Computed values

When Li2S3 (#36) is calculated with PET-MAD-S 1.6 (machine-learned potential), the formation enthalpy is -0.84 eV per atom. When Pt4GeSi3 (#8) is calculated with GGA-PBEsol, the formation enthalpy is -0.66 eV per atom. When MgRuAs2 (#160) is calculated with PW91 (remark: doubtful: it includes the strain energy of another functional's geometry), the formation enthalpy is 0.03 eV per atom. We ran WC on Ni2CoPtAl4 (#123) (remark: doubtful: it includes the strain energy of another functional's geometry) and found that its formation enthalpy is -0.71 eV per atom. When GaIn6P7 (#160) is calculated with r²SCAN, the formation enthalpy is -0.38 eV per atom. When Sb2STe2 (#160) is calculated with PET-OMat-S+D3(BJ) (machine-learned potential), the formation enthalpy is -0.17 eV per atom. When AlLuO3 (#164) is calculated with RPBE (remark: doubtful: it includes the strain energy of another functional's geometry), the formation enthalpy is -2.69 eV per atom. We ran GGA-PBE on NbCr6Ru6B8 (#175) and found that its formation enthalpy is -0.33 eV per atom.